According to DFT (r2SCAN), TiTaRu2 in Fm-3m has a ρ_calc of 11.88 g/cm3, a ΔE vs. competing phases of 28 meV per atom, a cohesion energy of 6.90 eV atom⁻¹ and an electronic density of states at the Fermi level N(E_F) of 0.78 per eV per atom.

At the DFT (r2SCAN) level, MgMnGe in P4/nmm, No. 129 shows a ρ_calc of 4.80 g/cm3, a ΔE vs. competing phases of -36 meV per atom, a cohesion energy of 3.24 eV atom⁻¹ and an electronic density of states at the Fermi level N(E_F) of 0.29 per eV per atom.

According to r²SCAN+rVV10, KHgSb in P63/mmc has a ρ_calc of 5.98 g/cm3, a ΔE vs. competing phases of -52 meV per atom, a cohesion energy of 1.92 eV atom⁻¹ and an electronic density of states at the Fermi level N(E_F) of 0.03 per eV per atom.

At the DFT (r2SCAN) level, AcAsO in Cmcm, No. 63 shows a ρ_calc of 7.93 g/cm3, a ΔE vs. competing phases of -115 meV per atom, a cohesion energy of 5.60 eV atom⁻¹ and an electronic density of states at the Fermi level N(E_F) of 0.18 per eV per atom.

At the r²SCAN+U+rVV10 level, Sr₂Fe₃Sb(PO₄)₆ in R3, No. 146 shows a ρ_calc of 3.85 g/cm3 and a ΔE vs. competing phases of 2 meV per atom.

According to r²SCAN+U, Zn₂Pt₃O₈ in C2/m, No. 12 has a ρ_calc of 9.32 g/cm3 and a ΔE vs. competing phases of 40 meV per atom.

At the r²SCAN+rVV10 level, La3Au3Bi4 in I-43d shows a ρ_calc of 11.10 g/cm3, a ΔE vs. competing phases of -78 meV per atom and a cohesion energy of 4.38 eV atom⁻¹.

At the hybrid DFT (HSE06) level, La₂GeH₂ in I4/mmm, No. 139 shows a ρ_calc of 6.12 g/cm3 and a ΔE vs. competing phases of 47 meV per atom.

According to DFT (r2SCAN), YPdAl₄Ge₂ in R3̄m, No. 166 has a ρ_calc of 4.81 g/cm3, a ΔE vs. competing phases of -53 meV per atom, a cohesion energy of 4.41 eV atom⁻¹ and an electronic density of states at the Fermi level N(E_F) of 0.19 per eV per atom.

In experiments on ZrP2 (Pnma), the density is 5.098 g/cm³ (X-ray). According to DFT (r2SCAN), zirconium diphosphide in Pnma, No. 62 has a ρ_calc of 5.03 g/cm3, a cohesion energy of 5.24 eV atom⁻¹ and an electronic density of states at the Fermi level N(E_F) of 0.13 per eV per atom.

Experiment gives BaS2 (C2/c) a density of 3.84 g/cm³ (YbS2 type, single crystal, X-ray density, X-ray diffraction). At the rev-vdW-DF2 level, barium disulfide in C2/c, No. 15 shows a ρ_calc of 3.84 g/cm3 and a ΔE vs. competing phases of 4 meV per atom.

According to r²SCAN+rVV10, ZnBe₂Se₃ in Cmc2₁, No. 36 has a ρ_calc of 4.74 g/cm3, a ΔE vs. competing phases of 11 meV per atom and a cohesion energy of 3.82 eV atom⁻¹.